Calculated properties

## MoN [P63/mmc], P = 1.5 GPa
DFT (r2SCAN) results
resistivity at 300 K: 17.9 μΩ cm

## Mg2TiCu [I4/mmm]
DFT (r2SCAN) results
resistivity at 300 K: 40.7 μΩ cm

## VWMo2Si8 [P4/mmm]
DFT (r2SCAN) results
resistivity at 300 K: 25.4 μΩ cm

## V3Pd4 [P6/mmm]
DFT (r2SCAN) results
resistivity at 300 K: 32.3 μΩ cm

## V2W2CN3 [Pmm2]
DFT-PBEsol results
resistivity at 300 K: 29.6 μΩ cm

## RuPd [P4/nmm]
DFT-PBEsol results
resistivity at 300 K: 8.9 μΩ cm

## ScHfP2 [P4/mmm]
DFT (r2SCAN) results
resistivity at 300 K: 16.8 μΩ cm

## Hf2WSi6 [C222]
DFT (r2SCAN) results
resistivity at 300 K: 17.8 μΩ cm

## Ni6Cu2C [Fm-3m]
DFT (r2SCAN) results
resistivity at 300 K: 6.8 μΩ cm

## TiZrSnC [P-6m2]
DFT (r2SCAN) results
resistivity at 300 K: 18.5 μΩ cm

## TiRuNi2 [P4/mmm]
DFT (r2SCAN) results
resistivity at 300 K: 26.0 μΩ cm

## Ca3LaAl8 [P3m1]
DFT-PBEsol results
resistivity at 300 K: 32.8 μΩ cm